| Formula | Space group | Case | Theory | Remark | DOS within ~0.4 eV of EF [states/eV per atom] |
|---|---|---|---|---|---|
| TiV₄Cr | C2/m, No. 12 | - | PBEsol | - | 1.527 |
| Ba3Cr2O8 | R-3m | Ca substituting for Ba (6-fold site), 1 in 6 | PBEsol | doubtful: the cells may differ in a second way, such as a distortion that only some of them made, so their differences needn't come from the stated change | 0.400 |
| Na₄TcO₅ | I4, No. 79 | neutral O vacancy defect (VO) (5-fold site), cell size N_atoms = 30 | HSEsol | - | 0.347 |
| NbRu₃Si₂ | P4/mmm, No. 123 | neutral Ru vacancy defect (VRu) (14-fold site), cell size N_atoms = 24 | r2SCAN | - | 0.485 |
| Pt₂Al | Fm-3m, No. 225 | Pd at the Pt position (PdPt), 1 out of 16 | r²SCAN+SOC | - | 0.294 |
| Al5P4Sb | Cm | - | PBEsol | doubtful: it relaxed to a cell whose proportions differ from the given one's by over 8% | 0.064 |
| Ta₃ReS₆Se₂ | Cm, No. 8 | - | r²SCAN+D3(BJ)-ATM | - | 0.339 |
| Ta₂WMo | Fm-3m, No. 225 | neutral W vacancy defect (VW), cell size N_atoms = 32 | PBEsol | - | 0.765 |